Calculated properties

CaMgY2 in P4mm by HSE06 -> density of states within about 0.4 eV of the Fermi level 1.144 states/eV per atom
Ca2MnPd9 in P4/mmm, point defect Ca_Pd^{×} (site 2 of 4), 24-atom simulation cell by LDA -> density of states within about 0.4 eV of the Fermi level 0.653 states/eV per atom, spin polarisation near the Fermi level 0.25 %, net spin moment of the cell 8.648 μB, largest spin moment on one atom 3.908 μB
W3Mo in P4/mmm, neutral H interstitial, 32-atom cell by r2SCAN+D3(BJ)-ATM -> density of states within about 0.4 eV of the Fermi level 0.474 states/eV per atom
Hf4CN3 in C2/m, point defect V_N^{×} (site 4 of 4), 48-atom simulation cell by HSE06 -> density of states within about 0.4 eV of the Fermi level 0.216 states/eV per atom
Pt2Si3 in P63/mmc, point defect Rh_Pt, 6.25% Rh-doped by MN15-L -> density of states within about 0.4 eV of the Fermi level 0.251 states/eV per atom
La7In in Fm-3m by LDA -> density of states within about 0.4 eV of the Fermi level 1.311 states/eV per atom
Sc2SbTe in R-3m by r2SCAN -> density of states within about 0.4 eV of the Fermi level 0.535 states/eV per atom
La2Au3GaAl4 in P-4m2, point defect Sn_Al (site 2 of 3), 12.5% Sn-doped by mBEEF -> density of states within about 0.4 eV of the Fermi level 0.408 states/eV per atom
ScGe2 in Cmcm, point defect As_Ge (next to 2 Ge and 6 Sc), substituted fraction x = 1/36 by HSE06 (remark: doubtful) -> density of states within about 0.4 eV of the Fermi level 0.290 states/eV per atom
Co3Zn in P-6m2, point defect V_Zn^{×}, 36-atom simulation cell by PBEsol -> density of states within about 0.4 eV of the Fermi level 0.988 states/eV per atom, spin polarisation near the Fermi level -42.62 %, largest spin moment on one atom 1.605 μB
ordered Ta0.5Nb0.5C in P31m, point defect V_Nb^{×} (3-fold site), 36-atom simulation cell by r2SCAN+SOC -> density of states within about 0.4 eV of the Fermi level 0.349 states/eV per atom
VHfTaC3 in P3m1 by LDA -> density of states within about 0.4 eV of the Fermi level 0.326 states/eV per atom
Ta5WSn2 in P-4m2 by r2SCAN -> density of states within about 0.4 eV of the Fermi level 0.801 states/eV per atom, energy of mixing from W3Sn and Ta3Sn in the Pm-3n structure -42.29 meV/atom
SrCu in P63/mmc, point defect Pd_Cu (site 2 of 2), substituted fraction x = 1/16 by rev-vdW-DF2 -> density of states within about 0.4 eV of the Fermi level 0.579 states/eV per atom
InBi in I4/m by PBEsol -> density of states within about 0.4 eV of the Fermi level 0.515 states/eV per atom
Zr2Ta2AlC3 in P3m1, point defect B_C (site 4 of 6), substituted fraction x = 1/24 by r2SCAN+SOC -> density of states within about 0.4 eV of the Fermi level 0.292 states/eV per atom
Zr6N2O in Pnnm, neutral B interstitial, 36-atom cell by BEEF-vdW -> density of states within about 0.4 eV of the Fermi level 0.636 states/eV per atom
GdCo2Si2 in I4/mmm by HSE06 -> density of states within about 0.4 eV of the Fermi level 0.242 states/eV per atom, largest spin moment on one atom 7.141 μB
LiMg3W2Pd18 in I4mm by PBEsol -> density of states within about 0.4 eV of the Fermi level 0.734 states/eV per atom, energy of mixing from Mg2WPd9 and Li2WPd9 in the P4/mmm structure 2.274 meV/atom
Fe2Pt2PdNi3 in P4mm, point defect V_Fe^{×} (next to 4 Ni, 4 Pd and 4 Pt), 32-atom simulation cell by rev-vdW-DF2 -> density of states within about 0.4 eV of the Fermi level 0.963 states/eV per atom, spin polarisation near the Fermi level -46.05 %, net spin moment of the cell 32.59 μB, largest spin moment on one atom 3.058 μB
TiTa2Mo3 in P4/mmm, point defect V_Ti^{×}, 24-atom simulation cell by PBEsol -> density of states within about 0.4 eV of the Fermi level 1.044 states/eV per atom
Rh12CoNi3 in P4/mmm, point defect Ir_Rh (site 1 of 5), 8.33% Ir-doped by OFR2 -> density of states within about 0.4 eV of the Fermi level 1.365 states/eV per atom, spin polarisation near the Fermi level -5.37 %, largest spin moment on one atom 1.799 μB
Ta3W3C2N4 in P3m1, neutral N vacancy (site 1 of 4), 48-atom cell by r2SCAN -> density of states within about 0.4 eV of the Fermi level 0.214 states/eV per atom
Ir3PtNi4Si8 in Pm, point defect V_Ni^{×} (site 4 of 4), 32-atom simulation cell by HSE12 -> density of states within about 0.4 eV of the Fermi level 0.159 states/eV per atom